Computed values

Y3InO in Pm-3m / DFT-HSE06 / bulk elastic modulus 86 GPa